DFT results

V_Si plus added H close to the interface between Si3N4 and Si(001), depth in Si = 1.2 Å, relative to interface 1
functional: HSE06 hybrid DFT
remark: one site in one model; includes a wider rearrangement of the stack; its rebonding leaves an atom further out short of a bond; not checked against measurements
BE w.r.t. interstitial H at 8.5 Å into Si (BE > 0 if bound, EF = E_VBM of Si): 1.94 eV